First-principles data

With optB88-vdW, we obtain for AlCuTi2 (Pmmm, #47) a density of electronic states g(E) within roughly 0.2 eV on either side of the Fermi level of 0.886 states/eV per atom.